First-principles data

Zr₃ON₃ in No. 217 / r2SCAN meta-GGA / energy of formation -2.2 eV per atom
GdAu3O6 in I41/a, gap: HSE06, wavelength: 589, thickness: 500 / r2SCAN with independent particles and HSE06's gap / spread of the onset of absorption between polarisations 0.01 eV / absorption coefficient at 589 nm 0.00 per μm / limiting solar efficiency of a film 500 nm thick 2.3 % / electronic permittivity by independent particles 5.86 / Abbe number 15.3
Cd₅Si₂As₆ in No. 19 / r2SCAN+rVV10 / net moment 0.0 μB per atom
La₂TeI₂ in No. 166 / r2SCAN+rVV10 / spin polarisation of the current, negative for the minority spin 0.00 % / root-mean-square Fermi velocity 4.55 10⁵ m/s / lowest plasma frequency of any direction 0.22 eV / resistivity times mean free path 33.6 10⁻¹⁶ Ω m² / resistivity times mean free path, along the best axis 22.4 10⁻¹⁶ Ω m² / highest plasma frequency of any direction 3.28 eV